Simulation summary

formula	symmetry	system	method	result
Zr2Pd9Zn	No. 123	Fe(Pd) (site 4 of 4), 1 of 36 replaced	GGA-PBEsol	D(E) averaged from about 0.4 eV below to about 0.4 eV above E_F 0.469 states/eV per atom; degree of spin polarisation around E_F -15.64 %; net μ_spin per cell 4.313 μB; largest atomic spin magnetic moment 3.090 μB
MgCd7Ga	No. 42	-	HISS	D(E) averaged from about 0.4 eV below to about 0.4 eV above E_F 0.297 states/eV per atom; enthalpy of mixing ΔH_mix from the I4/mmm end members MgCd8 and MgGa8 13.25 meV atom⁻¹